Calculated properties

crystal; symmetry; functional; remark; mixing energy relative to LaScCu₄ and LaScNi₄ in the P6/mmm structure [meV atom⁻¹]
NiCu₃ScLa; P3m1; vdW-DF-cx; doubtful: it includes the strain energy of another functional's geometry; -5.022